Calculated properties

DFT (r2SCAN) predicts that the (11-20) facet of trigonal Rh3NiAl6 [P3m1] (8.2 Å thick layer) has a mean nearest-neighbour distance of 2.478 angstrom, a height difference between the highest and lowest nuclei in the film of 6.222 angstrom and a minimum interatomic distance of 2.414 angstrom.
hybrid DFT (HSE06) gives the (100) facet of orthorhombic Pb4SnSe2Te3 [Imm2] (8.9 Å thick layer) a mean nearest-neighbour distance of 2.904 angstrom, a height difference between the highest and lowest nuclei in the film of 7.073 angstrom and a minimum interatomic distance of 2.729 angstrom.
DFT (PBEsol) predicts that the (100) facet of monoclinic VFe2Pt2 [C2/m] (8.9 Å thick layer) (remark: doubtful) has a mean nearest-neighbour distance of 2.508 angstrom, a height difference between the highest and lowest nuclei in the film of 7.938 angstrom and a minimum interatomic distance of 2.435 angstrom.
DFT (PBEsol) gives the (10-10) facet of hexagonal Ti6CoS2 [P-62m] (5.8 Å thick layer) a mean nearest-neighbour distance of 2.438 angstrom, a height difference between the highest and lowest nuclei in the film of 4.300 angstrom and a minimum interatomic distance of 2.352 angstrom.
DFT (PBEsol) predicts that the (110) surface of SbAs2Se6 [C2/c] (15.8 Å film) has a mean nearest-neighbour distance of 2.504 angstrom, a height difference between the highest and lowest nuclei in the film of 14.82 angstrom and a minimum interatomic distance of 2.362 angstrom.
DFT (r2SCAN) predicts that the (110) surface of CaLa5 [P4/mmm] (10.3 Å film) has a mean nearest-neighbour distance of 3.602 angstrom, a height difference between the highest and lowest nuclei in the film of 8.240 angstrom and a minimum interatomic distance of 3.523 angstrom.
DFT (r2SCAN) gives the (100) facet of tetragonal BaAgSb [I41md] (9.4 Å thick layer) a mean nearest-neighbour distance of 2.947 angstrom, a height difference between the highest and lowest nuclei in the film of 7.462 angstrom and a minimum interatomic distance of 2.619 angstrom.
DFT (r2SCAN) gives the (11-20) facet of hexagonal BaAuGe [P-6m2] (4.4 Å thick layer) a mean nearest-neighbour distance of 2.752 angstrom, a height difference between the highest and lowest nuclei in the film of 2.790 angstrom and a minimum interatomic distance of 2.472 angstrom.
DFT (PBEsol) gives a (001) film of LaAu (approx. thickness 9 Å, Cu instead of the outermost Au) a mean nearest-neighbour distance of 2.864 angstrom, a vertical distance between the top and bottom atoms of 7.240 angstrom and a distance from a substituted site to the nearest host atom in the film of 2.740 angstrom.
DFT (PBEsol) gives a (100) film of Y2NBi (around 11 Å in thickness, indices relative to the ordered structure's axes, outermost Y exchanged for Lu) a mean nearest-neighbour distance of 2.440 angstrom, a vertical distance between the top and bottom atoms of 9.295 angstrom and a distance from a substituted site to the nearest host atom in the film of 2.176 angstrom.
DFT (PBEsol) predicts that a (11-20) film of BaPdAgZn (about 9 Å thick, with Cu for the outermost Ag) has a mean nearest-neighbour distance of 2.695 angstrom, a vertical distance between the top and bottom atoms of 7.071 angstrom and a distance from a substituted site to the nearest host atom in the film of 2.489 angstrom.
DFT (PBEsol) gives the (010) surface of TaFeGe [Pnma] (3.8 Å film) a mean nearest-neighbour distance of 2.451 angstrom, a height difference between the highest and lowest nuclei in the film of 2.586 angstrom and a minimum interatomic distance of 2.424 angstrom.
DFT (r2SCAN) predicts that the (100) surface of Pd8AgZn2 [C2/m] (13.1 Å film) has a mean nearest-neighbour distance of 2.611 angstrom, a height difference between the highest and lowest nuclei in the film of 11.95 angstrom and a minimum interatomic distance of 2.496 angstrom.
hybrid DFT (HSE06) predicts that the (100) facet of monoclinic KTlS [P21/m] (22.2 Å thick layer) has a mean nearest-neighbour distance of 2.927 angstrom, a height difference between the highest and lowest nuclei in the film of 20.17 angstrom and a minimum interatomic distance of 2.779 angstrom.
hybrid DFT (HSE06) predicts that the (101) facet of tetragonal BaIn2Te4 [P4/nbm] (13.6 Å thick layer) has a mean nearest-neighbour distance of 2.866 angstrom, a height difference between the highest and lowest nuclei in the film of 12.97 angstrom and a minimum interatomic distance of 2.625 angstrom.
hybrid DFT (HSE06) predicts that the (11-20) facet of rhombohedral Ca2LuSbO6 [R-3] (5.7 Å thick layer) has a mean nearest-neighbour distance of 2.028 angstrom, a height difference between the highest and lowest nuclei in the film of 4.784 angstrom and a minimum interatomic distance of 1.898 angstrom.
DFT (r2SCAN) gives the (100) facet of orthorhombic Ti5Sn [Cmmm] (4.0 Å thick layer) a mean nearest-neighbour distance of 2.726 angstrom, a height difference between the highest and lowest nuclei in the film of 2.414 angstrom and a minimum interatomic distance of 2.675 angstrom.
DFT (r2SCAN) predicts that the (100) facet of tetragonal HfNi2Si2 [I4/mmm] (7.4 Å thick layer) has a mean nearest-neighbour distance of 2.336 angstrom, a height difference between the highest and lowest nuclei in the film of 6.017 angstrom and a minimum interatomic distance of 2.211 angstrom.
DFT (r2SCAN) gives the (001) facet of orthorhombic YbPdZn [Pnma] (3.9 Å thick layer) a mean nearest-neighbour distance of 2.577 angstrom, a height difference between the highest and lowest nuclei in the film of 2.841 angstrom and a minimum interatomic distance of 2.492 angstrom.
DFT (r2SCAN) predicts that the (100) facet of orthorhombic NiAu2CuSn2 [Immm] (7.9 Å thick layer) has a mean nearest-neighbour distance of 2.595 angstrom, a height difference between the highest and lowest nuclei in the film of 6.100 angstrom and a minimum interatomic distance of 2.527 angstrom.
DFT (r2SCAN) predicts that the (010) facet of orthorhombic YScGe2 [Pmc21] (5.6 Å thick layer) has a mean nearest-neighbour distance of 2.705 angstrom, a height difference between the highest and lowest nuclei in the film of 4.199 angstrom and a minimum interatomic distance of 2.608 angstrom.
hybrid DFT (HSE06) predicts that the (100) facet of tetragonal Fr2RbNbTe4 [I-42m] (13.8 Å thick layer) (remark: doubtful: the cells may differ in a second way, such as a distortion that only some of them made, so their differences needn't come from the stated change) has a mean nearest-neighbour distance of 3.045 angstrom and a height difference between the highest and lowest nuclei in the film of 12.24 angstrom.
DFT (r2SCAN) gives the (001) facet of orthorhombic Si3C [Cmcm] (8.3 Å thick layer) a mean nearest-neighbour distance of 1.858 angstrom, a height difference between the highest and lowest nuclei in the film of 6.628 angstrom and a minimum interatomic distance of 1.787 angstrom.
hybrid DFT (HSE06) predicts that the (100) facet of monoclinic CdHgZnS3 [P21] (6.0 Å thick layer) has a mean nearest-neighbour distance of 2.394 angstrom, a height difference between the highest and lowest nuclei in the film of 4.080 angstrom and a minimum interatomic distance of 2.372 angstrom.
DFT (r2SCAN) predicts that the (010) facet of monoclinic Ba2Bi2O2Te3 [C2/m] (4.3 Å thick layer) has a mean nearest-neighbour distance of 2.436 angstrom, a height difference between the highest and lowest nuclei in the film of 2.329 angstrom and a minimum interatomic distance of 2.103 angstrom.
DFT (r2SCAN) predicts that the (10-10) surface of TiCu3Al2 [P63/mmc] (10.6 Å film) has a mean nearest-neighbour distance of 2.470 angstrom, a height difference between the highest and lowest nuclei in the film of 9.427 angstrom and a minimum interatomic distance of 2.388 angstrom.
hybrid DFT (HSE06) gives the (100) facet of orthorhombic MgLaNO [Pca21] (14.2 Å thick layer) a mean nearest-neighbour distance of 2.083 angstrom, a height difference between the highest and lowest nuclei in the film of 12.64 angstrom and a minimum interatomic distance of 1.894 angstrom.
DFT (r2SCAN) gives the (101) facet of tetragonal Sc3RhNi2 [P4/mmm] (9.0 Å thick layer) a mean nearest-neighbour distance of 2.619 angstrom, a height difference between the highest and lowest nuclei in the film of 7.809 angstrom and a minimum interatomic distance of 2.518 angstrom.
DFT (r2SCAN) predicts that the (100) surface of BaAuAl2Ge [I4mm] (11.1 Å film) has a mean nearest-neighbour distance of 2.749 angstrom, a height difference between the highest and lowest nuclei in the film of 9.208 angstrom and a minimum interatomic distance of 2.530 angstrom.
DFT (r2SCAN) gives the (101) surface of NbSn2 [I4/mcm] (4.3 Å film) a mean nearest-neighbour distance of 2.689 angstrom, a height difference between the highest and lowest nuclei in the film of 2.533 angstrom and a minimum interatomic distance of 2.498 angstrom.
DFT (r2SCAN) predicts that the (10-11) facet of rhombohedral Li2CaAg2As2 [R-3m] (7.5 Å thick layer) has a mean nearest-neighbour distance of 2.611 angstrom, a height difference between the highest and lowest nuclei in the film of 6.647 angstrom and a minimum interatomic distance of 2.480 angstrom.
DFT (r2SCAN) predicts that the (11-20) facet of trigonal TiWP2 [P-3m1] (11.2 Å thick layer) has a mean nearest-neighbour distance of 2.412 angstrom, a height difference between the highest and lowest nuclei in the film of 10.03 angstrom and a minimum interatomic distance of 2.301 angstrom.